Calculated properties

Calculations on MgZrGaAl (Pmmm, #47) with r²SCAN yield a C44 of 75.0 GPa, a C55 of 76.5 GPa and a C66 of 75.6 GPa. With r²SCAN, we obtain for Bi3Zn2Ta3O14 (R-3m) a shear modulus μ of 80.1 GPa, a tensile modulus of 208 GPa, a Poisson's ratio of 0.30, a crystal density of 8.96 g/cm3, an inverse volume compressibility of 170 GPa and a universal anisotropy factor A_U of 0.10. Calculations on Y3Se2S (P-3m1, #164) with r²SCAN yield an Y 4d PDOS at E_F (states/eV/Y atom) of 0.84, a Se 4p PDOS at E_F (states/eV/Se atom) of 0.083 and a S 3p PDOS at E_F (states/eV/S atom) of 0.070. With r²SCAN, we obtain for Sr2Ag5Zn4 (Fmmm) a Zn quadrupolar coupling constant C_Q (absolute value) of 12.0 MHz and a highest Zn NQR frequency of 3.54 MHz. Calculations on RbMn2PuBr8 (P-3, #147) with r2SCAN+U yield a spontaneous magnetization of 0.41 T. Calculations on Tb5Au2Sb (I4/mcm) with r²SCAN yield an unscreened intraband plasma energy of 2.31 eV, a lowest principal unscreened plasma frequency of 2.17 eV, a lowest plasmon excitation energy of 13.39 eV, a plasmonic figure of merit −ε′/ε″ at 633 nm of 0.25, a solar energy absorption of an opaque layer of 46 % and a fraction of daylight transmitted by a 10-nm-thick film of 38 %. With r²SCAN, we obtain for Ag5Ga4 (Immm) a reflectance (λ = 450 nm) of 77 %, a reflectance (λ = 550 nm) of 80 %, a reflectance (λ = 633 nm) of 82 % and a reflectance (λ = 650 nm) of 82 %. Calculations on InHf4N2S (P-6m2, #187) with r²SCAN yield a S quadrupolar asymmetry parameter η_Q of 0.00, a S quadrupolar coupling constant C_Q (absolute value) of 8.87 MHz and a highest S NQR frequency of 4.43 MHz. With r2SCAN+rVV10, we obtain for Ca5LaTe6 (C2/m, #12) a N(E_F) including spin-orbit coupling of 0.24 per eV per atom. Calculations on CdIn2Se2S2 (C2, #5) with r2SCAN+rVV10 yield a ΔH_f of -0.73 eV/atom. Calculations on V2O3F (Amm2) with r2SCAN+U shifted to the HSE06 gap yield a refractive index at 589 nm for light polarized along a of 3.68, a RI at 589 nm (along b) of 3.86 and a refractive index for 589 nm light polarised parallel to the c-axis of 3.10. Calculations on Rb3NbBr6 (P21/c, #14) with r2SCAN+rVV10 yield a distance between the nearest niobium and bromine atoms of 2.64 Å and a distance between the nearest rubidium and bromine atoms of 3.27 Å. With r²SCAN, we obtain for Ti2ON2 (P1) a B/G of 2.02, a compressional wave velocity of 9.31 km/s, a transverse speed of sound of 5.09 km/s, a mean sound speed of 5.67 km/s, a Debye temperature (Θ_D) of 772 K and a κ_min of 2.3 W/m-K. With r2SCAN shifted to the HSE06 gap, we obtain for YHS (P-6m2, #187) a RI at 589 nm (polarization ⊥ c) of 2.75 and a refractive index for 589 nm light polarised parallel to the c-axis of 2.70. Calculations on Sr3Bi2F (Pnma, #62) with r2SCAN+rVV10 yield a calculated energy band gap of 0.00 eV. With r2SCAN+U, we obtain for Li3NiOF3 (P4/mmm, #123) an electron DOS effective mass of 8.7 m_e, an effective density of states at the conduction band edge at 300 K of 6.5e+20 per cm³, an energy of the next same-spin conduction band above the lowest conduction band of 0.26 eV, a m_h* of 0.86 m_e, a density-of-states mass m_d* for holes of 2.1 m_e and a N_v at 300 K of 7.5e+19 per cm³.